Task: estimate the r²SCAN result for the (112) surface of CaAu2Si2 [I4/mmm].
Answer: work function φ 4.37 eV

Task: estimate the GGA-PBEsol result for intermetallic Th3Ir3PbSn2 [Amm2].
Answer: heat of formation -0.80 eV atom⁻¹

Q: What does r²SCAN give for sodium hafnium phosphide (NaHf4P5) [C2/m]?
A: The mean atomic volume is 18.6 Å^3/atom.

Task: estimate the r²SCAN result for NiGe2Te2Se2 [R-3m].
Answer: max. atomic moment 0.21 μ_B, magnetisation μ0M 0.02 T, modulus of the electron spin polarization P(EF) 59 % and min(E_non-FM) − EFM -0.2 meV per magnetic atom

Q: What does r²SCAN give for intermetallic RhBi2 [P2_1/c]?
A: The total magnetic moment per atom is 0.00 μB per atom.

Task: estimate the r²SCAN result for nickel gallium germanide (Ni4GaGe3) [R3].
Answer: total magnetic moment per atom 0.00 μB per atom

Q: What does r²SCAN give for intermetallic Mn16Al26Pb5 [P4/mmm]?
A: The calculated band gap is 0.00 eV.

Task: estimate the HSE06 result for Ba2ZnO3 [Immm].
Answer: calculated min. direct gap 2.18 eV

Q: What does r²SCAN give for Nb3GeN [Cmcm]?
A: The total magnetic moment per atom is 0.00 μB per atom.

Task: estimate the DFT code (PBEsol) result for Si: silicon with 1 Pt and 3 H added, in charge state +1, structure 8f5df9.
Answer: net change in energy since the start -0.35 eV

Q: What does r²SCAN+rVV10 give for ordered Mg0.8Zn0.2Cl2 [R-3m]?
A: The mean atomic volume is 21.9 Å^3/atom.

Q: What does r²SCAN give for plutonium iron carbide (PuFeC2) [Amm2]?
A: The total magnetic moment per atom is 0.94 μB per atom.

Q: What does r²SCAN give for calcium chromate(VI) (CaCrO4) [I4_1/amd]?
A: The total magnetic moment per atom is 0.00 μB per atom.

Q: What does Quantum ESPRESSO (PBE) give for 10 µm of 3C-SiC, doped to 3.5e15 cm⁻³?
A: The VBR is 658 V, the peak electric field at breakdown is 0.964 MV/cm and the field at which the electron ionization coefficient α equals 10⁴ cm⁻¹ is 1.01 MV/cm.

Task: estimate the HSE06+D3 result for magnesium indium selenide (MgIn2Se4) [R-3m].
Answer: mean atomic volume 26.1 Å^3/atom

Q: What does HSE (33% exact exchange) defect energies in mass action give for Mg-doped GaAs (10^16.7 cm⁻³) grown at 520 °C with an anion share of 0.6 (remark: an upper limit)?
A: The log10 of the compensating charge density in e/cm³ is 12.

Q: What does r²SCAN+rVV10 give for intermetallic Na2Ti8Os5Rh4 [I4/mmm]?
A: The mean atomic volume is 15.8 Å^3/atom.

Task: estimate the HSE06 result for Li3LaBi2 [P-3m1].
Answer: calculated min. direct gap 1.08 eV

Q: What does HSE06 give for InSbO4 [P21/c]?
A: The calculated band gap is 2.45 eV.

Q: What does r²SCAN give for K2SrBr3Cl [P-4]?
A: The mass density is 3.36 g/cm^3 and the cohesive energy (E_coh) is 3.49 eV atom⁻¹.

Task: estimate the r²SCAN result for the (101) facet of strontium rhodium germanide (SrRhGe) [Pnma].
Answer: surface energy σ 0.51 J m⁻²

Task: estimate the r²SCAN result for CaLa2S3F2 [I4/mmm].
Answer: mean atomic volume 20.5 Å^3/atom

Q: What does r²SCAN give for KCuZrS3 [Cmcm]?
A: The surface energy weighted by Wulff facet area fractions is 0.45 J m⁻², the relative area of the most exposed facet family in the Wulff construction is 47 %, the flatness of the crystal's equilibrium form is 1.2, the elongation of the equilibrium crystal shape is 1.12, the sphericity Ψ of the equilibrium particle shape is 0.89 and the formation energy of a 5 nm nanoparticle is -1.411 eV atom⁻¹.

Q: What does r²SCAN give for intermetallic Er2Co2Tl [Cmmm]?
A: The heat of formation is -0.31 eV atom⁻¹.

Task: estimate the HSE (25% exact exchange, 33% in cubic BN) defect energies in mass action result for B-doped diamond (C) with a dopant concentration of 10^20.38 cm⁻³, annealed at 575 °C after growth at 1700 °C and a hydrogen pressure of 10^−3 bar (remark: hydrogen from H2 or its compound with the anion, whichever gives it the lower chemical potential).
Answer: decimal logarithm of the hole number density per cubic centimetre 19.82, log₁₀ of the solute saturation concentration in cm⁻³ 19.82 and chemical potential excess over saturation 0.520 eV

Q: What does r²SCAN give for ZnAl2Rh2O7 [P63mc]?
A: The total magnetic moment per atom is 0.00 μB per atom.

Q: What does r²SCAN give for Mg3NiPd2 [Cmmm]?
A: The heat of formation is -0.50 eV atom⁻¹.

Task: estimate the DFT code (PBE) result for B-segregated Σ5(310) grain boundary in W (two solute atoms).
Answer: grain-boundary energy γGB -2.03 J m⁻², strengthening/embrittling energy (positive if embrittling) -0.822 eV per solute and grain-boundary expansion eGB 0.469 angstrom

Q: What does BEEF-vdW give for potassium zirconium arsenide (K2ZrAs2) [P-3m1]?
A: The heat of formation is -0.56 eV atom⁻¹.

Q: What does GGA-PBE give for the (110) facet of intermetallic Pt3Cd [Cmmm]?
A: The surface energy σ is 1.17 J m⁻².

Q: What does r²SCAN+rVV10 give for tantalum rhenium oxide (TaReO6) [R-3]?
A: The total magnetic moment per atom is 0.00 μB per atom.

Task: estimate the VASP (PBEsol) result for C-doped GaP (10^17 cm⁻³) grown at 900 °C with an anion share of 0 (remark: an upper limit).
Answer: log10 of the compensating charge density in e/cm³ 12